Computed values

[GGA-PBEsol] GaBP2 (R3m) (remark: without LO-TO splitting): highest phonon wavenumber at q = 0 (without LO–TO splitting) = 722 1/cm
[GGA-PBE] rutile germanium dioxide, +1.5% biaxial strain in the (001) plane, other dimensions held: lowest optical-branch frequency at the BZ center (negative for an imaginary mode) = 160.2 1/cm
[GGA-PBE] alpha-quartz SiO2 (P3121): volumetric mass density = 2.488 g cm⁻³, mean nearest-neighbour (NN) spacing = 1.626 Å, unit-cell parameter a = 5.021 Å, unit-cell edge length c = 5.510 Å, shortest Si nearest-neighbor distance = 1.626 Å [observed: density = 2.65 g/cm³ (β-quartz (low-temperature, trigonal), 298 K), a = 4.913, c = 5.405 Å (alpha quartz, 298 K, X-ray powder diffraction)]
[GGA-PBEsol] Al2Cu3Pt3 (R-3m): formation enthalpy = -0.5 eV atom⁻¹